First-principles data

Task: estimate the r2SCAN meta-GGA result for a substitutional bismuth impurity at the hafnium site in m-hafnia (charge +1) (remark: such values missed their lab check).
Answer: initial-state O 1s binding-energy shift from the perfect crystal (one atom 2.1 Å from the defect's centre, the lower in value of 2 sorts there) 0.76 eV, initial-state O 1s binding-energy shift from the perfect crystal (mean over 2 atoms 2.1 Å from the defect's centre, the higher in value of 2 sorts there) 0.85 eV, initial-state O 1s binding-energy shift from the perfect crystal (mean over 3 atoms 2.2 Å from the defect's centre) 0.64 eV, initial-state O 1s binding-energy shift from the perfect crystal (one atom 2.3 Å from the defect's centre) 0.40 eV, initial-state O 1s binding-energy shift from the perfect crystal (one atom 3.6 Å from the defect's centre) 0.20 eV and initial-state O 1s binding-energy shift from the perfect crystal (one atom 4.4 Å from the defect's centre) 0.27 eV

Q: What does r2SCAN meta-GGA give for an aluminum–carbon defect pair (Al$_{\mathrm{Si}}$–C$_{\mathrm{O}}$) in alpha-quartz silicon dioxide (space group P3$_2$21) (charge +3) (remark: such values missed their lab check)?
A: The initial-state O 1s binding-energy shift from the perfect crystal (one atom 1.1 Å from the defect's centre) is 6.93 eV, the initial-state O 1s binding-energy shift from the perfect crystal (one atom 2.0 Å from the defect's centre) is 1.76 eV, the initial-state O 1s binding-energy shift from the perfect crystal (one atom 2.1 Å from the defect's centre) is 1.56 eV, the initial-state Si 2p binding-energy shift from the perfect crystal (one atom 3.3 Å from the defect's centre) is 3.90 eV, the initial-state O 1s binding-energy shift from the perfect crystal (one atom 3.3 Å from the defect's centre) is 3.42 eV and the initial-state Si 2p binding-energy shift from the perfect crystal (one atom 3.4 Å from the defect's centre) is 3.08 eV.